Calculated properties

4H-SiC (space group P63mc), As on Si's site next to a vacancy of Si, on the hexagonal site of Si and the quasi-cubic site of Si, net spin 1 μB at charge -2 and 0 μB at charge -3, in a metastable form at charge -2 by r2SCAN (remark: such energies were too low in their lab check) -> E_abs for electron photoemission to the conduction band from q = -3 (vertical) 0.51 eV, Eem^vert (h⁺ capture, initial q = -3) 2.10 eV
bixbyite Y₂O₃, nitrogen substitutional on oxygen (NO), net spin 2 μB at charge +3 and 1 μB at charge +2 by HSE06 (remark: it has rearranged away from the named sites; one charge is never the lowest (negative U); the host also self-traps holes; such energies were too low in their lab check) -> vertical optical transition energy for hole ionization at q = +3 2.52 eV
cubic diamond (C), tin-vacancy complex (SnC–VC), net spin 2 μB at charge 0 and 1 μB at charge -1 by r2SCAN (remark: such energies were too low in their lab check) -> E_abs for electron photoemission to the conduction band from q = -1 (vertical) 2.52 eV, Eem^vert (h⁺ capture, initial q = -1) 1.84 eV
cubic In₂O₃, calcium substitutional on indium (CaIn), on the In site with 6 O neighbours at a mean 2.18 Å, net spin 1 μB at charge 0 and 0 μB at charge -1 by HSE06 (remark: the same atoms are lower as another defect; the host also self-traps holes; such energies were too low in their lab check) -> vertical optical transition energy for hole ionization at q = 0 1.83 eV
theta-Al₂O₃ (space group C2/m, No. 12), silicon substitutional on aluminum (SiAl), on the Al site with 4 O neighbours at a mean 1.77 Å, net spin 0 μB at charge +1 and 1 μB at charge 0 by r2SCAN (remark: one charge is never the lowest (negative U); such energies were too low in their lab check) -> E_abs for electron photoemission to the conduction band from q = 0 (vertical) 2.84 eV, Eem^vert (h⁺ capture, initial q = 0) 2.73 eV
m-HfO₂, pair made of a tungsten substitutional on hafnium and a hafnium-site vacancy (WHf–VHf), net spin 2 μB at charge +2 and 1 μB at charge +1 by r2SCAN (remark: the same atoms are lower as another defect; the pair isn't bound at some charges; the host also self-traps holes; such energies were too low in their lab check) -> vertical optical transition energy for hole ionization at q = +2 1.60 eV
tetragonal TiSrO₃, manganese substitutional on titanium (MnTi), net spin 3 μB at charge 0 and 4 μB at charge -1 by r2SCAN (remark: depends on the cell's size; may include a distortion of the host itself; such energies were too low in their lab check) -> E_abs for electron photoemission to the conduction band from q = -1 (vertical) 1.35 eV, Eem^vert (h⁺ capture, initial q = -1) 0.95 eV
Si, pair made of substitutional gold and substitutional gallium (AuSi–GaSi), net spin 1 μB at charge -1 and 0 μB at charge -2 by HISS (remark: such values missed their lab check) -> E_abs for electron photoemission to the conduction band from q = -2 (vertical) 0.27 eV, Eem^vert (h⁺ capture, initial q = -2) 1.15 eV